{"compound": "MgHg4S5", "space_group": "R3m", "method": "PET-OMAD-S (machine-learned potential)", "volume per atom [Å3/atom]": 24.7}